Simulation summary

ωB97X-D3(BJ) run on vapor-phase conversion of WBr5 and AlH(CH3)2 into WHBr4 and Al(CH3)2Br by exchange of ligands finished: W–Br interatomic distance for the bond that reacts in the first reactant = 2.39 Å, BO_Mayer(W–Br) of the reacting bond in reactant 1 = 1.20, W partial charge in the first reactant (Hirshfeld scheme) = 0.39 e, length of the reacting Al–H bond in the second reactant = 1.59 Å, Mayer bond order of the reacting Al-H bond in the second reactant = 0.94, net atomic charge of Al in the second reactant from Hirshfeld analysis = 0.55 e